FrMgI₃ (No. 194) | optB88-vdW | volume: 41.1 Å³/atom